Calculated properties

Q: What does PBEsol+DMFT give for PSe$_{2}$Ti$_{2}$ (space group C2/m, #12)?
A: The largest long-lived d-shell local moment in the paramagnetic state is 0.084 μ_B, the maximum equal-time d-shell moment is 1.550 μ_B and the mass enhancement m*/m is 1.128.